Calculated properties

Cr1 La2 Mn1 S6 in No. 225; PBEsol; net magnetization 0.68 μ_B/atom
TiVI6 in P-31m, +1% uniaxial strain along [0001]; PBE+D3(BJ); net magnetization 0.33 μ_B/atom
Co4Al3B2 in P4/mmm; PBE; net magnetization 0.19 μ_B/atom
Al1 Ga1 O6 Ti2 in No. 146; vdW-DF-cx; net magnetization 0.20 μ_B/atom
Cu1 Mn2 Si2 in No. 51; PBE; net magnetization 0.00 μ_B/atom
Fe1 Mg1 O3 in No. 148, (0001) biaxial strain, ε = +4.5%; HSEsol; net magnetization 0.40 μ_B/atom
FeNiB2 in Amm2; r2SCAN; net magnetization 0.37 μ_B/atom
Cr1 Si4 V1 in No. 3; PBE; net magnetization 0.00 μ_B/atom
Pt1 Te4 V1 in No. 10, -2.4% uniaxial strain parallel to [100]; PBE+D3(BJ); net magnetization 0.28 μ_B/atom
Mo1 Nb1 O5 in No. 38; PBEsol (remark: doubtful); net magnetization 0.09 μ_B/atom
Fe2 Mn1 Ni9 in No. 123, (001) biaxial strain, ε = +1%; WC; net magnetization 1.20 μ_B/atom
Co3O4 in Fd-3m; HSEsol; net magnetization 0.00 μ_B/atom